| Crystal | Case | Method | Remark | Result |
|---|---|---|---|---|
| Si22C22O33H66 supercell representing low-k OSG (SiCOH) with one terminal methyl per Si | one Ne atom, at one cell's bottleneck, centred 1.28 Å from the nearest atom of the undisturbed glass, closest contact Ne to H 2.22 Å, at the transition state | r2SCAN+rVV10 | the glass is a bond-switching model | net atomic charge on Ne (Bader) -0.02 e; maximum host-atom displacement 1.33 Å; strain energy of the glass network 0.23 eV |
| hydroxylated α-cristobalite SiO2(101) (single silanols, 4.9 OH/nm²) | band of the umbrella of CH3 bonded to C (one mode per cell) at the reacting site after the step O-H* + Si(nPr)(OMe)3 → O-Si(nPr)(OMe)2* + MeOH, 1.6 nm² cell | DFT-PBEsol | not checked against measurements; the product may have lower forms; rough, from few k-points | in-plane infrared intensity I_x + I_y per cell 10 km/mol |
| the reaction cyclo[C(CH3)(NCH3)N(CH3)SiH]* → cyclo[C(CH3)(NCH3)N(CH3)Si]* + H* on Ir(111) | - | harmonic transition-state theory on r2SCAN+rVV10//rev-vdW-DF2 | the same calculation in rev-vdW-DF2 missed its lab check on barriers; a bond is so stretched that an adsorbate may be little more than its pieces | log10 k_fwd (s⁻¹) at 200 °C 9.5; log10 k_fwd (s⁻¹) at 300 °C 10.1; log10 k_fwd (s⁻¹) at 400 °C 10.6 |
| 4-formula-unit perovskite SrTiO3 cell containing 1 Mg and 2 Ta in place of Ti atoms | lowest arrangement found, stress-free, space group P-1, pseudocubic axes a ≤ b ≤ c, single domain at 0 K and fixed strain | DFT (LDA) | the same calculation in r2SCAN+rVV10 missed its lab check; functionals disagree over twofold along one direction; omits the quantum motion that keeps real SrTiO3 non-polar | lowest eigenvalue of ε(0) 96.1; middle eigenvalue of the static dielectric tensor 100; largest principal zero-frequency dielectric constant 151 |